First-principles data

h-BN (P63/mmc), interstitial Ag by r2SCAN+rVV10 => distance between Ag and its nearest neighbor N in the +1 charge state 2.19 Å, distance between Ag and its nearest neighbor B in the 0 charge state 2.21 Å, distance between Ag and its nearest neighbor B in the -1 charge state 2.30 Å
InAl7N8 (Cm), Ag on In's site, an ordered alloy by r2SCAN => distance between Ag and its nearest neighbor N in the +1 charge state 2.12 Å, silver displacement from the lattice site in the +1 charge state 0.00 Å, distance between Ag and its nearest neighbor N in the 0 charge state 2.12 Å, silver displacement from the lattice site in the 0 charge state 0.06 Å, distance between Ag and its nearest neighbor N in the -1 charge state 2.13 Å, silver displacement from the lattice site in the -1 charge state 0.07 Å